Calculated properties

We ran ωB97M-V//r2SCAN+rVV10 on the reaction ZrH3* + F* + H2(g) → ZrH4* + HF(g) at a top Zr atom (originally bonded to 6 F; already out on the surface, 6.4 Å from its lattice site) on F-covered monoclinic ZrO2(-111), 18.0 F atoms/nm² (with surface reconstruction, 1.33 nm² surface cell) (remark: not checked against measurements; includes a rearrangement of the surface; the surface has many rebuilt forms, and lower ones may exist; the surface is metastable, as it has a lower form) and found that its reaction energy of the ligand's uptake is 1.98 eV.
When gaseous InMe3(py) (name: trimethyl(pyridine)indium) is calculated with binary-encounter-Bethe (BEB) theory on G0W0 levels//ωB97X-D3(BJ) (remark: not checked against measurements), the electron-impact ionization rate coefficient (Maxwellian electrons, kT = 2 eV) is 1e-15 m³/s, the electron-impact ionization rate coefficient (Maxwellian electrons, kT = 3 eV) is 7.1e-15 m³/s, the electron-impact ionization rate coefficient (Maxwellian electrons, kT = 5 eV) is 4.2e-14 m³/s and the electron-impact ionization rate coefficient (Maxwellian electrons, kT = 10 eV) is 2e-13 m³/s.
When the band of the Si-O stretch of O bonded to In and Si (one mode per cell) at the reacting site before the step In-O-H* + HfCl4 → In-O-HfCl3* + HCl (earlier: InMe3 binds at O-H and loses Me as CH4, then H2O replaces the grafted group's Me with OH, releasing CH4 (twice)) on α-cristobalite SiO2(101) with 4.9 single silanols per nm² (1.6 nm² cell) is calculated with rev-vdW-DF2 (remark: such values missed their lab check in r2SCAN+rVV10), the harmonic wavenumber is 1008 cm-1.
We ran HISS on Ru on the Zn site (Ru_Zn) in B4 zinc monoxide (overall spin moment 1 μB when the defect charge is +3, 0 μB when it is +2) (remark: such values missed their lab check) and found that its vertical emission energy if radiative (electron capture at charge +3) is 2.02 eV and its vertical photoionization energy (hole release from charge +3) is 1.44 eV.